Computed values

Compound & Case & Theory & Remark & Reaction energy of the ligand's uptake [eV] \\
\hline
HfF$_{4}$(100) facet & reaction Hf* + F* + Sn(acac)2(g) → Hf(acac)* + SnF(acac)(g) at a top Hf atom (originally bonded to 6 F), periodic surface cell, 1.52 nm² in area & HSE06-D3(BJ)//r²SCAN+rVV10 & not checked against measurements & -1.46 \\
clean amorphous HfO$_{2}$ surface & reaction Hf(CH3COO)2* + CH3COOH(g) → Hf(CH3COO)3* + H* (on O) at a top Hf atom (originally bonded to 5 O), periodic surface cell, 1.19 nm² in area & rev-vdW-DF2//r²SCAN+rVV10 & not checked against measurements; a state may be metastable; one patch of a glass that a learned potential made & -0.88 \\
alpha-AlF$_{3}$ (01$\bar{1}$2) slab with one surplus AlF$_{3}$ formula unit on the surface & reaction Al* + NH3(g) → Al(NH3)* at the added Al atom (originally bonded to 5 F), periodic surface cell, 1.92 nm² in area & HSE06-D3(BJ)//r²SCAN+rVV10 & not checked against measurements; a state may be metastable & -1.09 \\
HfF$_{4}$(100) facet & reaction Hf(CH3)2* + F* + Al(CH3)3(g) → Hf(CH3)3* + AlF(CH3)2(g) at a top Hf atom (originally bonded to 6 F), periodic surface cell, 1.52 nm² in area & r²SCAN+rVV10 & not checked against measurements & 0.96 \\
bare α-Al2O3(0001) & reaction Al(acac)* + Hacac(g) → Al(acac)2* + H* (on O) at a top Al atom (originally bonded to 3 O), 1.37 nm² cell & RPBE//r²SCAN+rVV10 & not checked against measurements; a state may be metastable; crowded by its periodic images & -1.10 \\
surface-fluorinated monoclinic ZrO$_{2}$($\bar{1}$11) (F coverage: 18.0 atoms/nm²) & reaction Zr(acac)* + F* + Sn(acac)2(g) → Zr(acac)2* + SnF(acac)(g) at a top Zr atom (originally bonded to already come out onto the surface, 6.4 Å from its site, and has 6 F), restructured surface, 1.33 nm² supercell & HSE06-D3(BJ)//r²SCAN+rVV10 & not checked against measurements; crowded by its periodic images; includes a rearrangement of the surface; the surface has many rebuilt forms, and lower ones may exist; the surface is metastable, as it has a lower form & -0.96 \\
surface-fluorinated bixbyite Y$_{2}$O$_{3}$(111) (F coverage: 3.1 atoms/nm²) & reaction Y* + F* + Sn(acac)2(g) → Y(acac)* + SnF(acac)(g) at a top Y atom (originally bonded to 3 O and 3 F), periodic surface cell, 1.94 nm² in area & RPBE//r²SCAN+rVV10 & not checked against measurements; a state may be metastable & 0.45 \\
FeCl$_{2}$(10$\bar{1}$4) facet & reaction Fe* + PMe3(g) → Fe(PMe3)* at a top Fe atom (originally bonded to 5 Cl), periodic surface cell, 1.50 nm² in area & RPBE//r²SCAN+rVV10 & not checked against measurements; its electronic state is in doubt & -0.56 \\
LaF$_{3}$(0001) facet & reaction LaBr2* + F* + HBr(g) → LaBr3* + HF(g) at a top La atom (originally bonded to 9 F), periodic surface cell, 1.33 nm² in area & rev-vdW-DF2//r²SCAN+rVV10 & not checked against measurements & -0.09 \\
α-cristobalite SiO$_{2}$(101) at a surface fluorine density of 4.9 nm⁻² & reaction Si* + F* + SiH4(g) → SiH* + SiH3F(g) at a top Si atom (originally bonded to 3 O and 1 F), periodic surface cell, 1.63 nm² in area & ωB97M-V//r²SCAN+rVV10 & not checked against measurements & 0.25 \\
rutile SnO$_{2}$(110) fluorinated to a coverage of 9.3 F atoms/nm² & reaction SnCl3* + F* + SiCl4(g) → SnCl4* + SiFCl3(g) at a top Sn atom (originally bonded to 5 O and 1 F), periodic surface cell, 1.29 nm² in area & ωB97M-V//r²SCAN+rVV10 & not checked against measurements; a state may be metastable; sensitive to the slab's thickness; the last uptake includes an O atom's return to its site & 0.14 \\
GaF3(01-12) at its sixfold site & reaction Ga(CH3)2* + F* + CH4(g) → Ga(CH3)3* + HF(g) at a top Ga atom (originally bonded to 6 F), 2.01 nm² cell & RPBE//r²SCAN+rVV10 & not checked against measurements; a state may be metastable & 1.82 \\